Simulation summary

* Ge4BiSb3Te10 in Pm: r2SCAN (remark: doubtful: the k-mesh, or the interpolation on it, may be too coarse) energy of mixing from Ge2Sb2Te5 and Ge2Bi2Te5 in the Cm structure 2.092 meV/atom